DFT results

Task: estimate the ωB97M-V/C-PCM//B3LYP-D4 result for Si-Si bond scission by HF(aq) in SiH(GeH3)2-SiH3 (a molecular model of SiGe) (3 further explicit waters, etchant at 1 mol/L, direct path with no adduct) (remark: this method missed its lab check; the change with temperature is unreliable).
Answer: base-10 logarithm of the per-bond Eyring rate in s⁻¹ at 80 °C and an etchant concentration of 1 mol L⁻¹ -7.9

Task: estimate the LC-ωPBE-D3(BJ)/SMD//B3LYP-D4 result for aqueous-phase Si–H bond breaking induced by F⁻ in the Si(SiH3)F2–H cluster representing Si (3 further explicit waters, etchant at 1 mol/L, associative path) (remark: this method missed its lab check; the change with temperature is unreliable).
Answer: base-10 logarithm of the per-bond Eyring rate in s⁻¹ at 80 °C and an etchant concentration of 1 mol L⁻¹ -1.2